Calculated properties

Calculations on Cu2CdSnO4 (space group P-3m1) with MACE-MPA-0 (machine-learned potential) yield a lowest zone-centre optic mode frequency (negative when imaginary) of 31.23 cm⁻¹.
With GGA-PBEsol, we obtain for cubic Ga6 La1 (space group Pm3̄m, No. 221) a lowest zone-centre optic mode frequency (negative when imaginary) of -64.14 cm⁻¹.
With PET-OMat-S (machine-learned potential), we obtain for tetragonal Hf1 O4 Zr1 (space group P4̄m2, No. 115) (under biaxial strain of -1% in the (001) plane) a lowest zone-centre optic mode frequency (negative when imaginary) of 87.98 cm⁻¹.
Calculations on rhombohedral hafnium nitride bromide (HfNBr) (space group R3̄m, No. 166) (at the lattice parameters of HfNCl) with r²SCAN+rVV10 yield a lowest zone-centre optic mode frequency (negative when imaginary) of 95.52 cm⁻¹.
Calculations on tetragonal magnesium tin nitride (MgSnN₂) (space group P4̄m2, No. 115) with GGA-PBE yield a lowest zone-centre optic mode frequency (negative when imaginary) of 194.3 cm⁻¹.
Calculations on LaRuSi (space group P4/nmm) with r²SCAN yield a lowest zone-centre optic mode frequency (negative when imaginary) of 98.16 cm⁻¹.
Calculations on hexagonal C1 Cr1 In1 Sc1 (space group P6̄m2, No. 187) with PET-OMat-S (machine-learned potential) yield a lowest zone-centre optic mode frequency (negative when imaginary) of 54.13 cm⁻¹.
With GGA-PBE, we obtain for antifluorite Mg2Sn (space group Fm-3m) (at 1 GPa) a lowest zone-centre optic mode frequency (negative when imaginary) of 195.1 cm⁻¹.
Calculations on an ultrathin sheet of Bi2 Se1 Te2 (+0.8% equibiaxial in-plane strain) with MACE-MPA-0 (machine-learned potential) yield a lowest zone-centre optic mode frequency (negative when imaginary) of 35.21 cm⁻¹.
Calculations on B2 ScRu (space group Pm3̄m, No. 221) (uniaxially strained by -3.6% along [001]) with WC yield a lowest zone-centre optic mode frequency (negative when imaginary) of 218.0 cm⁻¹.
As measured, unstrained BN (phase not stated) has an electronic permittivity of 4.5 (optical dielectric constant). Calculations on w-boron nitride (uniaxially strained by -1% along [11̄00]) with DFT-LDA yield a lowest zone-centre optic mode frequency (negative when imaginary) of 474.8 cm⁻¹ and a direction-averaged optical dielectric constant of 4.570.
Calculations on tetragonal Br1 P1 Sc2 (space group P4/mmm, No. 123) with GGA-PBEsol yield a lowest zone-centre optic mode frequency (negative when imaginary) of 78.01 cm⁻¹.